At the r2SCAN+rVV10 level, KTlCdTe2 in C2/m shows a dNN(Cd–Te) of 2.86 Å, a dNN(Tl–Te) of 3.21 Å and a dNN(K–Te) of 3.48 Å.

At the r²SCAN level, the (1 1 0) face of β-Fe2O(PO4) (terminated by half a layer of Fe2O4, with OP, Fe2O4 and OP, pattern: 2 of 2 that end so beneath) shows a perpendicular relaxation of the outermost iron atoms away from the slab's central plane of -0.66 Å.

At the r²SCAN level, Ga2GeO4(1 0 0) in Ama2, orthorhombic (GeO-terminated, with O beneath, from the bulk band edges) shows an ionisation energy of 6.89 eV.

At the r²SCAN level, RhSi3P3(1 0 0) in P2_1, monoclinic (Si2P-terminated, with P beneath) shows a work function of 5.15 eV.